Simulation summary

With GGA-PBEsol, we obtain for Al2 Ti1 in No. 225 (using the PtAl$_{2}$ cell parameters) an electronic density of states near the Fermi level (within about 0.2 eV) of 0.559 states/eV per atom and an average Fermi velocity of 4.654 10⁵ m/s.
Calculations on Co1 Pt1 Te2 in No. 164 with RPBE yield an electronic density of states near the Fermi level (within about 0.2 eV) of 0.753 states/eV per atom and an average Fermi velocity of 4.061 10⁵ m/s.
With r²SCAN+rVV10, we obtain for Fe2PtPd in I4/mmm an electronic density of states near the Fermi level (within about 0.2 eV) of 0.601 states/eV per atom, an average Fermi velocity of 4.677 10⁵ m/s, a spin polarisation near the Fermi level of -57.84 % and a maximum local spin moment of 3.252 μ_B.
Calculations on Al2 Co1 Nb1 in No. 123 with GGA-PBE yield an electronic density of states near the Fermi level (within about 0.2 eV) of 0.771 states/eV per atom and an average Fermi velocity of 3.594 10⁵ m/s.
With WC, we obtain for Fe2 Ni1 Pt1 in No. 47 (-0.8% isotropic strain within the (010) plane) an electronic density of states near the Fermi level (within about 0.2 eV) of 0.632 states/eV per atom, an average Fermi velocity of 4.008 10⁵ m/s, a spin polarisation near the Fermi level of -33.50 % and a maximum local spin moment of 2.634 μ_B.
Calculations on Co1 Mn1 in No. 166 with WC (remark: doubtful) yield an electronic density of states near the Fermi level (within about 0.2 eV) of 1.665 states/eV per atom and a maximum local spin moment of 0.064 μ_B.
With PW91, we obtain for Au1 Cu1 Zn2 in No. 225 (using the AuAgZn$_{2}$ cell parameters) an electronic density of states near the Fermi level (within about 0.2 eV) of 0.262 states/eV per atom and an average Fermi velocity of 13.36 10⁵ m/s.
With DFT-LDA, we obtain for Al1 Co1 Cu2 in No. 10 an electronic density of states near the Fermi level (within about 0.2 eV) of 0.582 states/eV per atom and an average Fermi velocity of 3.727 10⁵ m/s.
Calculations on Pb1 S6 Ta2 in No. 12 with rev-vdW-DF2 yield an electronic density of states near the Fermi level (within about 0.2 eV) of 0.256 states/eV per atom.
Calculations on Al4Se3Te3 in P2/m with PBE+D3(BJ) yield an electronic density of states near the Fermi level (within about 0.2 eV) of 0.172 states/eV per atom.
Calculations on Cr1 Ge1 Nb1 in No. 189 (+3% axial strain in the [0001] direction) with TPSS yield an electronic density of states near the Fermi level (within about 0.2 eV) of 0.606 states/eV per atom.
With SCAN, we obtain for Al1 Co1 N2 Ti4 in No. 187 (+3% axial strain in the [0001] direction) an electronic density of states near the Fermi level (within about 0.2 eV) of 0.762 states/eV per atom.
With DFT-LDA, we obtain for Rh3 Zr1 in No. 221 (using the VRh$_{3}$ cell parameters) an electronic density of states near the Fermi level (within about 0.2 eV) of 0.721 states/eV per atom and an average Fermi velocity of 5.213 10⁵ m/s.
Calculations on Mn2 O1 Se1 in No. 166 (at a pressure of 10 GPa) with GGA-PBE yield an electronic density of states near the Fermi level (within about 0.2 eV) of 0.499 states/eV per atom, an average Fermi velocity of 3.285 10⁵ m/s, a spin polarisation near the Fermi level of -28.32 % and a maximum local spin moment of 3.479 μ_B.
Calculations on MnP-type nickel germanide (+3% isotropic strain within the (001) plane) with GGA-PBE yield an electronic density of states near the Fermi level (within about 0.2 eV) of 0.280 states/eV per atom.
Calculations on a 2D slab of Mo1 Nb1 Se4 with optB88-vdW yield an electronic density of states near the Fermi level (within about 0.2 eV) of 0.681 states/eV per atom.